unsupported (011) nanosheet comprising 8 cationic layers of orthorhombic Pca21-Hf₀.₅Zr₀.₅O₂, P ∥ c, alt. Hf/Zr planes, O swapped for 2 F on both sides, 3× per side per 37 Å² / r2SCAN+rVV10 (remark: not checked against measurements) / mean bond length of O bound to 3 cations (at the polarization's positive face): 2.07 Å / mean Bader charge of O bound to 3 cations (at the polarization's positive face): -1.30 e
single-layer ZrS₂ capped with an oppositely oriented HfS₂ monolayer in the AbC AcB arrangement, stacking written from the bottom layer up, anion sites capitalized, lattice mismatch fully accommodated by strain / r2SCAN+rVV10 (remark: not checked against measurements) / valence band maximum relative to the vacuum above (at Γ): -6.711 eV / share of the valence band maximum on layer 1 from the bottom: 80 % / share of the valence band maximum on layer 2 from the bottom: 20 % / conduction band minimum relative to the vacuum above (at M): -5.276 eV / share of the conduction band minimum on layer 1 from the bottom: 99 % / share of the conduction band minimum on layer 2 from the bottom: 1 %
amorphous phase of In-Ga-Zn-O with 2:1:2 cation stoichiometry, O atom (bonded to 2 In, 1 Ga and 1 Zn at 1.86 to 2.20 Å), quenched, defect-free, sample ID 2 / r2SCAN meta-GGA (remark: such values missed their lab check; a learned potential made the glass) / quadrupole coupling C_Q of ¹⁷O: -2.41 MHz / field-gradient asymmetry η: 0.76
CCl₂I⁺ + H + 2e⁻ channel in electron ionization of gaseous CHCl₂I / ωB97M-V//ωB97X-D3(BJ) / thermochemical threshold energy at 0 K: 11.70 eV